| crystal | space group | theory | remark | highest zone-center phonon [cm⁻¹] |
|---|---|---|---|---|
| FeCuO3 | R-3 | DFT-PBEsol | not the ground state; without LO-TO splitting | 617 |